First-principles data

DFT-PBEsol gives H diffusion along the coincidence-site-lattice interface between Ir(111) and β-Si3N4(0001) (lattices matched 25:3 by surface cells, in-plane rotation 30°, Si3N4 lattice strained to fit by 3.2% and 3.2%) (remark: the same calculation in r2SCAN missed its lab check; an idealized interface; some host atoms leave their sites in the lowest form) an energy difference between interstitial H and the most stable state of H there of 0.00 eV.
DFT-r2SCAN predicts that cubic BAs (F-43m) (tensile loading in the [210] direction, uniaxial stress state) (remark: this method missed its lab check) has an ideal tensile strength (first maximum of the true stress) of 35.7 GPa and a ratio of theoretical strength to Young's modulus (σth/E) of 0.121.
rev-vdW-DF2 gives an ordered monolayer of the carboxylic acid C5H10O2 (R-COOH → RCOO* + H*, R = butyl, H* on a surface anion) on unpassivated (010) face of β-Ga2O3 (Γ = 4.37 molecules nm⁻², 3/cell) (remark: this kind of calculation missed its lab check) a monolayer thickness (top atom of the uncoated surface to top atom of the molecules, excluding H) of 6.0 Å.
HSE06 ΔSCF on r²SCAN+rVV10 geometries predicts that a Si atom (in a molecule with no bond to the surface; bonded to O and 3 C) of intact adsorbed SiMe3(OMe) on hydroxylated α-Al2O3(0001) (15.3 bridging OH/nm²) (adsorbate coverage of 0.73 per nm²) (remark: not checked against measurements) has a core-level Si 2p3/2 binding-energy shift (relative to Si bonded to O and 3 C in gaseous SiMe3(OMe)) of -0.55 eV.
rev-vdW-DF2 predicts that SiH3CH3 on Ti-covered, Si-terminated TiSi2(111) (C54 phase, Ti coverage 17.6 nm⁻²) (slab area 1.36 × 10⁻¹⁴ cm² per cell) (remark: the program warned about an electronic state; an adsorbed state may be short-lived; it may split as it lands) has a shortest Si–Ti bond length between adsorbate and surface of 2.52 Å, a shortest H–Ti bond length between adsorbate and surface of 1.92 Å, a longest carbon-hydrogen bond length in the adsorbate of 1.11 Å, a d(C–Si) in the adsorbate of 1.91 Å and a longest silicon-hydrogen bond length in the adsorbate of 1.88 Å.
r²SCAN+rVV10 gives a gain peak (mostly the symmetric C-H stretch of CH2 bonded to C and S) in the infrared difference spectrum (after less before, reacting groups only, field normal to the surface, 20 cm-1 line width) of the step EtSH → SEt* + H* (EtSH dissociates at a bond to H) on bare cobalt (0001) substrate (computational cell 0.8 nm² in area) (remark: not checked against measurements; the product may have lower forms) a ΔIIR gained per cell (equal-height single line) of 2.1 km/mol.
TASK on r²SCAN geometries gives CdTe (F-43m) with I on 6.25% of the Te sites (9.0×10²⁰ cm⁻³) (periodic array of neutral dopants, at the undoped r2SCAN+rVV10 lattice, no spin-orbit coupling) (remark: the same calculation in HSE06 missed its lab check; the sampled k-points may miss some valleys) an upward shift of the absorption onset energy (pristine host, same electron density, uniform neutralising background) of 1.104 eV, an electron effective mass from the plasma frequency (undoped host in jellium, same n) of 0.416 m_e and an unscreened Drude plasma energy with the dopants replaced by jellium at the same free-electron density of 1.73 eV.
DFT-PBEsol predicts that the band of the C-C stretch of CH2 bonded to two C (mixed with the rock of CH2 bonded to two C; wag of CH2 bonded to two C; the highest in wavenumber of 4 such; one mode per cell) at the reacting site after the step O-H* + Ir(EtCp)(cod) → O-Ir(cod)* + EtCpH (cod = 1,5-cyclooctadiene) on α-cristobalite SiO2(101) with 4.9 single silanols per nm² (1.6 nm² cell) (remark: not checked against measurements; another conformer than in r2SCAN+rVV10; the product may have lower forms) has a surface-normal component of the infrared intensity per cell of 7.2 km/mol.
r²SCAN+rVV10 gives the Fe_Ti–V_O defect complex at the 180° (110) domain wall in tetragonal PbTiO3 (a = a(SrTiO3), b = b(SrTiO3), q = +1, (0.5, 0.5, 0.5) + (0.5, 0.5, 0) in non-polar parent-cell units, 91 Å² of wall per defect) (remark: not checked against measurements) a clean-wall barrier for an equal wall area of 0.339 eV.
DFT-r2SCAN gives the recoil ejection of F from the surface of initially clean Ge(100)-p(2×2) (asymmetric dimers) with 4.7 F/nm² added (outermost F coordinated to 1 Ge of the surface, kicked straight out along the normal, lateral cell area 1.28 nm², 0 K) a pre-kick F-Ge surface-attachment bond length of 1.76 Å and a Bader charge on the kicked F atom before the kick of -0.66 e.
rev-vdW-DF2 predicts that Al(CH3CH(CH2)CH3)(EtCp) adsorbed on Al-terminated NiAl(100) (remark: this method missed its lab check; an adsorbate's ring lies on the surface, and has nearly left its metal; some starts fell apart, so it may be short-lived) has a formation energy, ΔE_form, using solid Al, CH4 gas and H2 gas as references of 7.05 eV.
r²SCAN with semicore states predicts that a Ga atom (bonded to 4 O at 1.84 to 1.93 Å) in amorphous In-Ga-Zn oxide (In:Ga:Zn = 1:2:1) (defect-free, quenched sample 6) (remark: such values missed their lab check; a learned potential made the glass) has a C_Q(⁷¹Ga) of 24.3 MHz.
CCSD(T)//ωB97X-D3(BJ) gives the gas-phase dissociative ionization e⁻ + Sc(OH)(OEt)2 → Sc(OEt)2⁺ + OH + 2 e⁻ (remark: not checked against measurements) a thermodynamic threshold energy at 0 K of 11.14 eV.
DFT-r2SCAN predicts that a Ga atom (neighbours O at 1.83, 1.84 and 1.88 Å; H at 1.60 Å; nearest metal Ga at 3.10 Å; 1.6 Å from the defect) at an O vacancy holding one H (charge 0; as H on metal; the missing O was bonded to 2 In and 2 Ga; nearest metals Ga at 1.9 Å, Ga at 2.1 Å, In at 2.2 Å, In at 2.6 Å and Ga at 3.4 Å) in indium gallium oxide (amorphous, 2 In per 1 Ga) (remark: a learned potential made the glass; the structure isn't a minimum in HSE06; it may ionize in a larger cell; this form is never the stable one in HSE06) has a s contribution to the local spin moment in the PAW sphere of 0.017 electrons, a p-orbital spin population in the atom's PAW sphere of 0.023 electrons and a spin-up minus spin-down d occupation in the atom's PAW sphere of 0.003 electrons.
r²SCAN+rVV10 on rescaled r²SCAN geometries predicts that He bound to the Co vacancy in cubic AlCo (Pm-3m) (He neighbors: 8 Al + 6 Co, incl. vacancy formation energy, μ(He) from He(g), μ(Co) from elemental Co) (remark: not checked against measurements; run without spin, though r2SCAN would give the crystal moments) has a solution energy E_sol excluding zero-point energy of 3.15 eV and a ZPE-corrected solution energy (ZPE from r2SCAN) of 3.25 eV.
DFT-r2SCAN predicts that cubic InAs (F-43m) (uniaxial tension along [100] superimposed on a constant hydrostatic pressure of 8 GPa, other stress components relaxed, stress and strain relative to the hydrostatic state) has a separation of the indium–arsenic neighbours most extended by the load at 0% applied tensile strain of 2.552 Å, a separation of the indium–arsenic neighbours most extended by the load at 1% applied tensile strain of 2.553 Å, a separation of the indium–arsenic neighbours most extended by the load at 2.5% applied tensile strain of 2.556 Å, a separation of the indium–arsenic neighbours most extended by the load at 5% applied tensile strain of 2.562 Å, a separation of the indium–arsenic neighbours most extended by the load at 7.5% applied tensile strain of 2.569 Å and a separation of the indium–arsenic neighbours most extended by the load at 10% applied tensile strain of 2.578 Å.
TASK predicts that a missing Si atom close to the Al2O3/Si(001) heterointerface (3.0 Å into the Si from interface 2, the lower (001) face of Si against Al2O3, at a site bonded to 4 Si) (remark: one site in one model; a broken-symmetry spin state; the same calculation in HSE06 missed its lab check) has a 0/-1 trap level above the silicon valence band edge of 0.47 eV.
rev-vdW-DF2 predicts that MoH2Cp2 adsorbed on Si-terminated tetragonal MoSi2(112) precovered with 3.0 (Cp) per nm² (slab area 1.65 × 10⁻¹⁴ cm² per cell) (remark: the search may have missed a lower arrangement of the layer) has a net Bader charge of the adsorbate of 0.05 e, a ΔΦ_ads of -0.73 eV and a highest adsorbate normal-mode frequency (harmonic approximation) of 3169 1/cm.
HSE06 ΔSCF on r²SCAN geometries gives Ag on Zn's site next to a vacancy of S in zinc-blende ZnS (F-43m) (charge +1, atom: Zn with 3 S at 2.24 to 2.26 Å, 2.9 Å from the defect) (remark: such values missed their lab check, which had only other elements) a Zn 2p binding energy shift with respect to the pristine bulk of 1.12 eV.
optB88-vdW//rev-vdW-DF2 gives the reaction Ru(acac)2(CO)2* + O* → Ru(CH3C(O)CHC(CH2)O)(acac)(CO)2* + OH* on Ru(0001) precovered with 5.0 O per nm² (1.59 nm² cell, acac: acetylacetonate) (remark: the same calculation in rev-vdW-DF2 missed its lab check on clean surfaces' barriers; the clean surface's cell may differ in width) a TS energy shift, covered minus clean surface, gas-referenced of 0.66 eV.
r²SCAN+rVV10//rev-vdW-DF2 gives SiH4 adsorbed on the Si-terminated TaSi2(10-12) surface precovered with 11.8 Si atoms/nm² (slab area 1.53 × 10⁻¹⁴ cm² per cell) (remark: the same calculation in rev-vdW-DF2 missed its lab check on clean surfaces) a surface binding energy of the adsorbate, Eb (negative if bound) of -0.32 eV.
DFT-r2SCAN gives substitutional N on the O site in cubic Sc2O3 (N↑ − N↓ equivalent to 1 μB at q = 0 and 0 μB at q = -1) (remark: such values missed their lab check) an emission bandwidth at 0 K for electron capture by a center of charge 0 of 0.60 eV.
DFT-HSE06 predicts that a V_O defect in the vicinity of the polar-face 4H-SiC/nitrided SiO2 interface (C-face 4H-SiC(000-1) with nitrided SiO2, site bonded to 2 Si in the amorphous SiO2, 5.4 Å from interface 2) (remark: one site in one model; the carrier is trapped on other atoms nearby; its rebonding leaves an atom further out short of a bond; not converged with the cell's size; this method missed its lab check) has a thermodynamic transition level ε(+2/+1) relative to the 4H-SiC valence band maximum of 0.21 eV, an ε(+2/+1) relative to the conduction band minimum of 4H-SiC, measured downward of 2.93 eV, a (+2/+1) charge transition level above the VBM of amorphous SiO2 of 2.53 eV and a thermodynamic transition level (+2/+1), energy below the conduction band minimum of amorphous SiO2 of 4.95 eV.
DFT-HSE06 gives substitutional Au on the Hf site in ZrHfO4 (Pc) (total magnetic moment 1 μB for q = -4 and 0 μB for q = -5, metastable configuration at q = -4) (remark: one charge is never the lowest (negative U); it has rearranged away from the named sites; an unsure charge correction; the host also self-traps holes; such energies were too low in their lab check) a classical (Franck-Condon) emission energy for radiative hole capture at charge -5 of 2.63 eV and an E_opt (vertical), hole photoionization to the valence band from charge -4 of 4.77 eV.
ωB97M-V/SMD//B3LYP-D4 with no outer waters predicts that the aqueous conversion of [Cd(C2H3O2)(OH)(H2O)3] (distorted trigonal bipyramidal, singlet, ligand bound by 1 carboxyl O) to [Cd(C2H3O2)(OH)(H2O)2] (trigonal bipyramidal, singlet, ligand bound by 2 carboxyl O) (balanced by liquid water; ligand, in any protonation state: acetate) (remark: not checked against measurements) has a standard Gibbs free energy change at 25 °C of -7.2 kJ mol⁻¹.
harmonic transition-state theory on RPBE//rev-vdW-DF2 predicts that the reaction Co(acac)2* → Co(CH3C(O)CHC(CH2)O)(acac)* + H* on Co/Si-terminated CoSi(100) precovered with 10.2 H per nm² (1.56 nm² cell, acac: acetylacetonate) (remark: may be too fast, as any rise to the separated fragments isn't counted; the reactant is unbound in this method, so this means little) has a log₁₀ of the forward rate constant kf (s⁻¹) at 200 °C of -5.0, a log₁₀ of the forward rate constant kf (s⁻¹) at 300 °C of -2.1 and a log₁₀ of the forward rate constant kf (s⁻¹) at 400 °C of 0.0.
DFT-r2SCAN predicts that W at the Σ11 (332)[1-10] symmetric tilt grain boundary of fcc Cu (Cu substitutional site, 0.7 Å off the boundary plane, 1 solute/1.20 nm²) (remark: this method missed its lab check) has an E_seg vs. substitutional solute in bulk Cu (E_seg < 0: segregation favored) of -0.11 eV.
DFT-r2SCAN gives P diffusion along the coincidence interface of Cu(111) with bcc Ta(110) (matched at 14:10 surface cells, rotated by 10.2°, Ta strained by 3.1% and -2.7%) (remark: this method missed its lab check; an idealized interface) an activation energy for migration of the P–vacancy pair on Cu sites along [-101] of 1.22 eV, an activation energy for migration of the P–vacancy pair on Cu sites along [1-21] of 1.22 eV, a barrier to phosphorus migration by an interstitial or interstitialcy mechanism along [-101] of 1.71 eV and a barrier to phosphorus migration by an interstitial or interstitialcy mechanism along [1-21] of 1.71 eV.
r²SCAN+rVV10 predicts that a single S atom with free-standing divacancy-containing graphene (remark: barely checked against measurements) has a relative stability vs an adatom on the pristine sheet at the deepest site (negative = more stable) of -5.54 eV.
harmonic transition-state theory on optB88-vdW//rev-vdW-DF2 predicts that the reaction MoO2F2* → MoOF2* + O* on Mo(110) precovered with 10.7 NH per nm² (1.12 nm² cell) (remark: the same calculation in rev-vdW-DF2 missed its lab check on clean surfaces' barriers; the barrier may be too high, as the path starts above the reactants' lowest state; the saddle has no imaginary mode on a rigid slab; the layer rearranges into a higher form than its reference, and a lower one may exist; the saddle is mainly another motion than the bond's breaking; may be too fast, as any rise to the separated fragments isn't counted) has a decadic logarithm of the reactive sticking coefficient at 300 °C in the absence of blocking by the layer of 0.0.
DFT-r2SCAN predicts that the Au-Na pair (Au(Si)–Na(i)) in diamond cubic Si (total magnetic moment 0 μB for q = 0 and 1 μB for q = -1, metastable configuration at q = 0) (remark: the spin is unsure; a lower electronic state was found; such values missed their lab check) has a Franck–Condon shift dFC in charge state 0, from the geometry of charge state -1 of 0.10 eV, a mean number of phonons emitted (Huang–Rhys factor) on relaxing in charge state 0 from the charge -1 geometry of 6.7, an energy of the effective phonon mode at charge 0, 1D configuration coordinate for the 0/-1 transition of 15 meV, a Franck–Condon shift dFC in charge state -1, from the geometry of charge state 0 of 0.08 eV, a mean number of phonons emitted (Huang–Rhys factor) on relaxing in charge state -1 from the charge 0 geometry of 7.4 and an energy of the effective phonon mode at charge -1, 1D configuration coordinate for the 0/-1 transition of 11 meV.
transition-state theory on r²SCAN+rVV10 predicts that a single Pt adatom on monolayer h-BN under 1.5% of biaxial tension (remark: this method missed its lab check on barriers) has a hopping rate per path in the easiest direction at 25 °C of 4.4 s⁻¹, a hopping rate per path in the easiest direction at 100 °C of 940 s⁻¹, a hopping rate per path in the easiest direction at 250 °C of 420000 s⁻¹ and a hopping rate per path in the easiest direction at 400 °C of 1.3e+07 s⁻¹.